Simulation summary

pristine rhodium (111) substrate, surface Rh atom (bonded to 9 Rh, and to N of the adsorbate; 0.1 Å above the adsorbate-free surface's top heavy atom) beside intact adsorbed pyrrole, coverage = 1.01/nm2 by PBEsol ΔSCF on r2SCAN+rVV10 geometries (remark: its lab check passed, but had no case like this) -> Rh 3d5/2 BE (vs. EF, one-point calibration to experiment) 307.09 eV, EB(Rh 3d5/2) − EB(substrate Rh 3d5/2) -0.12 eV